Simulation summary

- Ti3NiSi4 in Pm, -1% biaxial strain in the (001) plane: DFT-PBE density of electronic states g(E) within roughly 0.2 eV on either side of the Fermi level 0.536 states/eV per atom, E(ε) − E(0) 1.144 meV atom⁻¹, average of the two in-plane principal stresses (tension taken as positive) -1.209 GPa
- cubic Laves phase SrPd2: RPBE density of electronic states g(E) within roughly 0.2 eV on either side of the Fermi level 0.413 states/eV per atom
- CSi3 in P-4m2: rSCAN density of electronic states g(E) within roughly 0.2 eV on either side of the Fermi level 0.073 states/eV per atom
- GdV2Ge2 in I4/mmm, on the lattice of GdMn2Ge2: DFT-r2SCAN density of electronic states g(E) within roughly 0.2 eV on either side of the Fermi level 0.508 states/eV per atom, spin polarization around the Fermi energy 17.77 %, max. atomic spin moment ms 6.856 μB
- ThSbTe in P4/nmm: DFT-PBEsol density of electronic states g(E) within roughly 0.2 eV on either side of the Fermi level 0.491 states/eV per atom
- NbP in F-43m: DFT-r2SCAN density of electronic states g(E) within roughly 0.2 eV on either side of the Fermi level 0.993 states/eV per atom, average Fermi velocity 3.254 10⁵ m/s
- TiMo6 in Fmmm, (010) plane strained biaxially by -2.4%, remaining dimensions unchanged: DFT (LDA) density of electronic states g(E) within roughly 0.2 eV on either side of the Fermi level 0.663 states/eV per atom
- TiVCd in I4mm: AM05 density of electronic states g(E) within roughly 0.2 eV on either side of the Fermi level 1.029 states/eV per atom, average Fermi velocity 2.482 10⁵ m/s
- Sn2NO in R-3m: DFT-PBE density of electronic states g(E) within roughly 0.2 eV on either side of the Fermi level 0.445 states/eV per atom, average Fermi velocity 6.513 10⁵ m/s
- PdNiGe2 in Pmn21, biaxially strained by -3.6% in the (001) plane: DFT-PBE density of electronic states g(E) within roughly 0.2 eV on either side of the Fermi level 0.342 states/eV per atom
- Cr2SbTe in P-6m2, -1.2% biaxial strain in the (0001) plane: r2SCAN+rVV10 density of electronic states g(E) within roughly 0.2 eV on either side of the Fermi level 0.291 states/eV per atom, average Fermi velocity 4.438 10⁵ m/s, spin polarization around the Fermi energy 90.65 %, max. atomic spin moment ms 3.641 μB, E(ε) − E(0) 2.572 meV atom⁻¹, average of the two in-plane principal stresses (tension taken as positive) -1.518 GPa
- NbSiC2 in P3m1: WC density of electronic states g(E) within roughly 0.2 eV on either side of the Fermi level 0.254 states/eV per atom
- δ-titanium(III) nitride, fixed GaN cell: DFT-PBEsol density of electronic states g(E) within roughly 0.2 eV on either side of the Fermi level 0.408 states/eV per atom, average Fermi velocity 7.222 10⁵ m/s, Hill shear modulus 194.9 GPa, Young's modulus (Voigt–Reuss–Hill average) 476.7 GPa, C11 608.4 GPa, C12 125.5 GPa; vs measured: unstrained TiN (Fm-3m): shear modulus 210 GPa (polycrystal, 298 K), Young's modulus 350 GPa; unstrained TiN (cubic, Fm-3m): C11 625 GPa, C12 165 GPa
- CrMoO6 in P4/mmm, fixed WMoO6 cell: PW91+U density of electronic states g(E) within roughly 0.2 eV on either side of the Fermi level 0.610 states/eV per atom, max. atomic spin moment ms 1.749 μB
- MoNbTe4 in P-6m2: DFT (LDA) density of electronic states g(E) within roughly 0.2 eV on either side of the Fermi level 0.556 states/eV per atom
- BaFeO3 in Pm-3m, sheared by +0.75% between the [001] and [110] axes: DFT-PBE density of electronic states g(E) within roughly 0.2 eV on either side of the Fermi level 0.229 states/eV per atom, spin polarization around the Fermi energy -15.05 %, max. atomic spin moment ms 2.811 μB, E(ε) − E(0) 0.242 meV atom⁻¹, shearing stress (τ) 0.828 GPa
- Pt3Cu in Pmmm: DFT-PBEsol density of electronic states g(E) within roughly 0.2 eV on either side of the Fermi level 1.396 states/eV per atom
- MoReS3Se in P3m1, -1.5% uniaxial strain along [1-100]: DFT-r2SCAN density of electronic states g(E) within roughly 0.2 eV on either side of the Fermi level 0.383 states/eV per atom
- WMo2ReS8, ultrathin sheet, biaxial in-plane strain ε = -1.2%: DFT-PBE density of electronic states g(E) within roughly 0.2 eV on either side of the Fermi level 0.408 states/eV per atom, E(ε) − E(0) 3.595 meV atom⁻¹, average in-plane stress (tensile positive) -1.500 N/m
- YRe2SiC in Cmcm, ε_[100] = +1.5%, uniaxial: DFT-PBEsol density of electronic states g(E) within roughly 0.2 eV on either side of the Fermi level 0.431 states/eV per atom, E(ε) − E(0) 1.695 meV atom⁻¹, σ_uniaxial (tensile > 0) 2.813 GPa
- ordered Zr0.5Hf0.5N in Pmmn: WC density of electronic states g(E) within roughly 0.2 eV on either side of the Fermi level 0.269 states/eV per atom
- NbRu in P4/mmm, at 12 GPa: DFT-PBEsol density of electronic states g(E) within roughly 0.2 eV on either side of the Fermi level 1.104 states/eV per atom, average Fermi velocity 4.895 10⁵ m/s
- Ta2HfC3 in I4/mmm, fixed Ta2NbC3 cell: WC density of electronic states g(E) within roughly 0.2 eV on either side of the Fermi level 0.279 states/eV per atom
- FeNi in R-3m, fixed FePd cell: DFT-PBE density of electronic states g(E) within roughly 0.2 eV on either side of the Fermi level 1.350 states/eV per atom, average Fermi velocity 2.703 10⁵ m/s, spin polarization around the Fermi energy -74.22 %, max. atomic spin moment ms 2.870 μB; vs measured: unstrained Fe0.5Ni0.5 (alloy, Fm-3m): ordered moment 2.6 μB (for Fe, neutron diffraction and magnetometry)
- Ru2Co3Ni3 in P4mm, fixed Fe2Co3Ni3 cell: DFT-PBE density of electronic states g(E) within roughly 0.2 eV on either side of the Fermi level 1.501 states/eV per atom, spin polarization around the Fermi energy -7.00 %, max. atomic spin moment ms 1.004 μB
- ordered Ga0.8Al0.2As0.4Sb0.6 in R3m: vdW-DF-cx (remark: doubtful) density of electronic states g(E) within roughly 0.2 eV on either side of the Fermi level 0.029 states/eV per atom
- BaGe in P63/mmc, started as wurtzite: DFT-PBE density of electronic states g(E) within roughly 0.2 eV on either side of the Fermi level 2.873 states/eV per atom, energy per atom referenced to the Cmcm structure 799.9 meV atom⁻¹
- Fe3NiB4 in Imm2: DFT-PBE density of electronic states g(E) within roughly 0.2 eV on either side of the Fermi level 0.471 states/eV per atom, spin polarization around the Fermi energy -56.22 %, max. atomic spin moment ms 1.489 μB
- Mg3Pd3As4 in P-43m, ε_[111] = +0.8%, uniaxial: DFT-PBE density of electronic states g(E) within roughly 0.2 eV on either side of the Fermi level 0.535 states/eV per atom
- Na2Mn2AsBi in P4mm: DFT-r2SCAN density of electronic states g(E) within roughly 0.2 eV on either side of the Fermi level 0.442 states/eV per atom, spin polarization around the Fermi energy -38.86 %, max. atomic spin moment ms 3.971 μB
- HfNbCN in P4/mmm: DFT-r2SCAN density of electronic states g(E) within roughly 0.2 eV on either side of the Fermi level 0.351 states/eV per atom, average Fermi velocity 8.032 10⁵ m/s
- CoNiCu in I4mm: DFT (LDA) density of electronic states g(E) within roughly 0.2 eV on either side of the Fermi level 0.939 states/eV per atom, average Fermi velocity 3.042 10⁵ m/s, spin polarization around the Fermi energy -60.39 %, max. atomic spin moment ms 1.475 μB